Computed values

crystal  space group  theory  remark  E_f [eV atom⁻¹]
InGa2Al2P5  C2221  r²SCAN  -  -0.57
Co2Pt5Ni5  C2/m, No. 12  r2SCAN+rVV10  doubtful: it includes the strain energy of another functional's geometry  -0.11
Ba4IrSe6  R-3c, No. 167  DFT-LDA  doubtful: it includes the strain energy of another functional's geometry  -1.62
Hf4Zn2In5  P2/m, No. 10  SevenNet-l3i5 (machine-learned potential)  -  -0.17
C2H6IP  Pbca, No. 61  r2SCAN+D3(BJ)-ATM  -  -0.24
Sr3Li4Si2  C2/m, No. 12  GGA-PBEsol  -  -0.20
Tl2GeBr3Cl2I  Cm  HSE  doubtful: it includes the strain energy of another functional's geometry  -0.78
PtCo2  Fd-3m, No. 227  BEEF-vdW  -  -0.01
Rh4Pd5  I4/mmm, No. 139  r²SCAN  -  0.10
Cd5S2SeTe2  R-3m  GGA-PBEsol  -  -0.38
Ga6InP6Sb  R3m  r²SCAN  -  -0.40
Co5Ni3Cu2  Amm2, No. 38  optPBE-vdW  doubtful: it includes the strain energy of another functional's geometry  0.09